Simulation summary

A W atom (in C10H24N3W; bonded to 3 N, and to O of the surface) of the adsorbed product of the step O-H* + W(NtBu)2(NMe2)2 → O-W(NtBu)2(NMe2)* + HNMe2 on hydroxylated α-cristobalite SiO2(101) (single silanols, 4.9 OH/nm²) (at a coverage of 0.61/nm²) was studied in r²SCAN on r²SCAN+rVV10 geometries (remark: the product may have lower forms), where its Bader effective charge of tungsten in the ground state equals 2.50 e, its W Bader charge (core-hole state, incl. hole charge) equals 2.26 e and its core-hole-induced increase in the adsorbate's Bader electron count (overestimates CT) equals 0.20.
A W atom (bonded to 1 H at 1.97 Å, 2 O at 2.00 to 2.60 Å and 6 W at 2.68 to 3.29 Å; bonded to the added H; in the electrode's outer plane that the polarization points towards) at H on O's site (1.1 Å outside the electrode's outer plane that the polarization points towards) in a stack of orthorhombic Hf0.5Zr0.5O2 between W(001) electrodes with 6.0 more O per nm² was studied in r²SCAN (remark: one small model of the interface; the stack has a lower, rebuilt form; includes a wider rearrangement of the stack), where its Bader atomic charge QB(W) in the electronic ground state equals 0.63 e.
one W atom on a free-standing trigonal-prismatic (1H) MoS2 monolayer missing one S atom from its upper face (adatom binding site reached from the lower side) was studied in r²SCAN+rVV10, where its Bader partial charge of tungsten equals 1.17 e, its Hirshfeld magnetic moment of W equals 0.00 μ_B, its net magnetic moment (spin) equals 0 μ_B, its r_min(W–Mo) equals 2.20 Å and its r_min(W–S) equals 2.27 Å.
Within r²SCAN on r²SCAN+rVV10 geometries, a W atom (bonded to 6 C) of intact adsorbed W(CO)6 on bare Cu(111) (coverage 1.14 per nm²) (remark: at best metastable, as a reacted form is lower) is found to have a Bader effective charge of tungsten in the ground state of 1.53 e, a W Bader charge (core-hole state, incl. hole charge) of 1.24 e and a core-hole-induced increase in the adsorbate's Bader electron count (overestimates CT) of 0.89.